DFT (PBEsol) gives Co2NiSi6(100) surface [I4/mmm] (3.8 Å thick) a vacuum work function of 4.81 eV. DFT (PBEsol) predicts that a film with its surfaces parallel to the (0001) planes of TaMo4 (around 14 Å thick, {111} surface in the parent cubic setting, substitutional Re on the outermost Mo sites) has a vacuum work function of 4.58 eV. SevenNet-l3i5 (machine-learned potential) gives the v_Si⁰ defect (site 1 of 2) in ordered Si0.75Ge0.25O2 [Cmmm] (24-atom supercell, referenced to the pure elements) a formation energy of 14.35 eV. DFT (PBEsol) gives a neutral B interstitial in hP12-WB2 [P63/mmc] (48-atom cell) a density of states N(E) averaged over approximately E_F ± 0.4 eV of 0.274 states/eV per atom. DFT (PBEsol) predicts that ordered GaP0.2As0.8(11-20) surface [R3m] (4.0 Å thick) has an E_vac − E_CBM of 3.73 eV. DFT (PBE) gives the v_O⁰ defect (site 2 of 4) in Hf2TiSiO8 [Cmm2] (24-atom supercell, referenced to the pure elements) a formation energy of 5.64 eV. DFT-LDA predicts that ScInO3(0001) surface [R-3] (19.4 Å thick) has a calculated E_gap of 2.71 eV. In the lab, bulk CuGaS2 (chalcopyrite, I-42d) shows a band gap of 2.48 eV (polycrystal, 300 K, direct, photoacoustic spectroscopy). DFT (PBE) gives CuGaS2(100) surface [Pmn2_1] (7.5 Å thick) a calculated E_gap of 1.21 eV.